Computed values

HSE06+D3(BJ) gives monoclinic C7H3F2N in P21/m (under 2 GPa pressure) a calculated band gap of 4.18 eV.
DD-r2SCANH+SOC gives orthorhombic ordered Cd0.5Hg0.5S in Pna21 (+1.5% biaxial strain parallel to (001)) a calculated band gap of 1.51 eV.